Simulation summary

1. orthorhombic lanthanum titanium trioxide (space group Pnma, orthorhombic): hybrid DFT (HSE06) mean AM spin splitting at the HSE06 level 0.009 eV
2. Fe12V5O26(PO4) (space group C2): hybrid DFT (HSE06) mean AM spin splitting at the HSE06 level 0.229 eV
3. iron(III) fluoride (space group P6322, hexagonal): hybrid DFT (HSE06) mean AM spin splitting at the HSE06 level 0.057 eV
4. titanium(III) oxide (space group I41/amd, tetragonal): a test of r2SCAN+U's magnetic order (no splitting calculated) (remark: not an altermagnet) mean AM spin splitting at the HSE06 level 0.000 eV
5. nickel orthotitanate (space group Cmmm, orthorhombic): hybrid DFT (HSE06) mean AM spin splitting at the HSE06 level 0.073 eV
6. TiTcO4 (space group P-421m): hybrid DFT (HSE06) mean AM spin splitting at the HSE06 level 0.074 eV
7. V3O4 (vanadium oxide) (space group P2/c, monoclinic): a test of r2SCAN+U's magnetic order (no splitting calculated) (remark: not an altermagnet) mean AM spin splitting at the HSE06 level 0.000 eV
8. RbKMnV2O7 (space group P42/mnm, tetragonal): a test of r2SCAN+U's magnetic order (no splitting calculated) mean AM spin splitting at the HSE06 level 0.000 eV
9. tetragonal spinel copper chromite: a test of r2SCAN+U's magnetic order (no splitting calculated) mean AM spin splitting at the HSE06 level 0.000 eV
10. FeVO3 (space group R3c): hybrid DFT (HSE06) mean AM spin splitting at the HSE06 level 0.048 eV
11. Mn2VO5 (manganese vanadium oxide) (space group C2/c, monoclinic): hybrid DFT (HSE06) mean AM spin splitting at the HSE06 level 0.083 eV
12. PtRuO4 (platinum ruthenium oxide) (space group I41md, tetragonal): hybrid DFT (HSE06) mean AM spin splitting at the HSE06 level 0.122 eV
13. α-manganese dioxide: a study of an altermagnet's splitting in HSE06 (with r2SCAN+U's k-mesh correction) (remark: from a coarse k-mesh) mean AM spin splitting at the HSE06 level 0.077 eV
14. MnSn(PO4)2 (space group P21/m, monoclinic): a test of r2SCAN+U's magnetic order (no splitting calculated) mean AM spin splitting at the HSE06 level 0.000 eV
15. Mn2SiO4 (space group R-3): a test of r2SCAN's magnetic order (no splitting calculated) (remark: not an altermagnet) mean AM spin splitting at the HSE06 level 0.000 eV
16. Fe2ZrO4 (space group I-4): a test of r2SCAN's magnetic order (no splitting calculated) (remark: not an altermagnet) mean AM spin splitting at the HSE06 level 0.000 eV